{"formula": "SrMgAg2AlIn", "sg": "C2/m", "xc": "r2SCAN", "mean distance from In to its 10 nearest neighbours [Å]": 3.121, "mean distance from Al to its 10 nearest neighbours [Å]": 3.032}
{"formula": "Sr2MgAl2In", "sg": "Cm", "xc": "r2SCAN", "mean distance from In to its 10 nearest neighbours [Å]": 3.282, "mean distance from Al to its 10 nearest neighbours [Å]": 3.284}
{"formula": "ordered MnAl1.5In0.5", "sg": "Fmmm", "xc": "r2SCAN", "mean distance from In to its 10 nearest neighbours [Å]": 2.852}